First-principles data

The (010) surface plane of RuSb [Pnma, orthorhombic] (d$_{slab}$ = 3.8 Å) was studied in PET-OMat-S (machine-learned potential), where its surface energy equals 0.84 J/m2.